First-principles data

When a Ta substitutional on Nb (Ta(Nb)) in MoNbSe2Te2 (P-6m2, no. 187) (1 in 4) is calculated with rev-vdW-DF2 (remark: doubtful: the cells may differ in a second way, such as a distortion that only some of them made, so their differences needn't come from the stated change), the mean density of states in a window of roughly ±0.4 eV centred on E_F is 0.593 states/eV per atom. When Al3CuCo3 (Cm, no. 8) is calculated with DFT-HSE06, the mean density of states in a window of roughly ±0.4 eV centred on E_F is 0.309 states/eV per atom, the spin polarization near the Fermi level is -18.54 % and the highest spin moment of any atom is 2.091 Bohr magnetons. When Pt substituting for Pd in L12 TiPd3 (Pm-3m) (4.17% Pt) is calculated with SOGGA, the mean density of states in a window of roughly ±0.4 eV centred on E_F is 0.840 states/eV per atom. We ran DFT-r2SCAN on a neutral C vacancy (V(C)) (next to 2 Nb and 4 Ta) in Nb2Ta4HfC7 (C2/m, no. 12) (28-atom cell) and found that its mean density of states in a window of roughly ±0.4 eV centred on E_F is 0.322 states/eV per atom. When a Sb substitutional on S (Sb(S)) (site 2 of 3) in VMo3S6Se2 (P-6m2, no. 187) (1 in 18) is calculated with optPBE-vdW, the mean density of states in a window of roughly ±0.4 eV centred on E_F is 0.286 states/eV per atom, the spin polarization near the Fermi level is -0.72 %, the total spin moment m_s of the cell is 2.767 Bohr magnetons and the highest spin moment of any atom is 0.908 Bohr magnetons. When Cl substituting for F (2-fold site) in PdAgF4 (C2/c) (1 in 16) is calculated with DFT-HSE06 (remark: doubtful: the average over energy may be far from the value at the Fermi level itself, and can even change the other way), the mean density of states in a window of roughly ±0.4 eV centred on E_F is 0.179 states/eV per atom. We ran DFT-HSE06 on VNb7 (I4/mmm, no. 139) and found that its mean density of states in a window of roughly ±0.4 eV centred on E_F is 1.232 states/eV per atom. When Hf3Zr3FeBi2 (P31m) is calculated with DFT-r2SCAN (remark: doubtful: the cell's symmetry or starting geometry may have kept it from a lower structure), the mean density of states in a window of roughly ±0.4 eV centred on E_F is 0.853 states/eV per atom. When Nb5Co4Ru2Pt (Imm2) is calculated with DFT (LDA), the mean density of states in a window of roughly ±0.4 eV centred on E_F is 0.990 states/eV per atom. When VIr3 (Pm-3m) is calculated with DFT-PBEsol, the mean density of states in a window of roughly ±0.4 eV centred on E_F is 0.655 states/eV per atom. When an O substitutional on C (O(C)) (next to 3 Hf and 3 Zr) in ZrHf3C2N2 (R3m, no. 160) (1 in 8) is calculated with GAM, the mean density of states in a window of roughly ±0.4 eV centred on E_F is 0.255 states/eV per atom. When Hf substituting for Sc (12-fold site) in Sc6ZnSb2 (P-62m) (5.56% Hf) is calculated with DFT-PBEsol, the mean density of states in a window of roughly ±0.4 eV centred on E_F is 1.284 states/eV per atom. When B20 nickel monosilicide is calculated with mBEEF, the mean density of states in a window of roughly ±0.4 eV centred on E_F is 0.337 states/eV per atom. When In substituting for Zn (5-fold site) in BaPtZn3 (I4mm) (1 in 15) is calculated with DFT-PBEsol, the mean density of states in a window of roughly ±0.4 eV centred on E_F is 0.489 states/eV per atom. We ran DFT-r2SCAN on a neutral Ti-on-W antisite (Ti(W)) (site 1 of 2) in WTiN2 (P3m1, no. 156) (32-atom cell) and found that its mean density of states in a window of roughly ±0.4 eV centred on E_F is 0.527 states/eV per atom. When Ca2AgAl7 (P4mm) is calculated with HISS, the mean density of states in a window of roughly ±0.4 eV centred on E_F is 0.189 states/eV per atom.